DFT results

HSE06 hybrid DFT gives K3SiTe3 (C2/m) a calculated smallest direct gap of 2.88 eV.

r2SCAN with independent particles and HSE06's gap, where absorption reaches 1 per μm gives ordered Sn0.5Ge0.5O2 (Cmmm) (remark: 0.82 eV above the gap) a photon energy at which the absorption coefficient reaches 1 μm⁻¹ of 3.79 eV.

r2SCAN meta-GGA predicts that Al2SbP (I-42d) has a fully quasi-harmonic mean linear thermal expansivity at T = 300 K computed with r2SCAN of 4.4 ppm/°C and a fraction of the positive contribution to thermal expansion canceled by modes with negative Grüneisen parameters at 300 K (r2SCAN) of 17 %.

r2SCANh predicts that Zn3BeS4 (R3m) has a high-frequency dielectric constant of 5.10, a lowest Γ-point optical vibrational wavenumber of 61 cm⁻¹ and a frequency of the highest optical mode at the Γ point (LO–TO splitting included) of 628 cm⁻¹.